Crystal  Space group  System  Method  Remark  Result
In  R-3m  -  PBE+D3(BJ)  doubtful  density of states within about 0.4 eV of the Fermi level 0.433 states/eV per atom
Pb2HgCl6  I4/mmm  -  PBEsol  -  volume 27 Å³/atom
Ta2NbN3  No. 8  -2.4% biaxial strain in the (001) plane, other dimensions held  LDA  -  density of states within about 0.2 eV of the Fermi level 0.063 states/eV per atom; energy relative to the unstrained cell 36.88 meV/atom; mean in-plane stress, positive in tension -24.93 GPa
NiPd  P-6m2  -  PET-OMat-S (machine-learned potential)  -  elastic constant C44 44.49 GPa; Poisson's ratio (Hill average) 0.360; longitudinal speed of sound in a polycrystal 4.948 km/s; transverse speed of sound in a polycrystal 2.312 km/s; elastic Debye temperature 326.9 K
MoWO6  P4mm  -  LDA  doubtful: the gap is so narrow that the bands may be crossed or inverted  computed band gap 0.1 eV
MgZn4O5  No. 12  -0.5% biaxial strain in the (001) plane  PBEsol  -  static dielectric constant 22
Ta2InSnS4  No. 187  +1.5% uniaxial strain along [0001]  PBE  -  density of states within about 0.4 eV of the Fermi level 0.355 states/eV per atom
TiGe3O8  No. 71  -  PBEsol  -  static dielectric constant 26